tetragonal NaTaSO₂ (P4/mmm, no. 123) was studied in MACE-MPA-0+D3(BJ) (machine-learned potential), where its G_VRH equals 79.88 GPa, its E_VRH equals 201.9 GPa, its C11 equals 383.2 GPa, its C12 equals 71.32 GPa, its C13 equals 45.26 GPa and its C33 equals 232.6 GPa.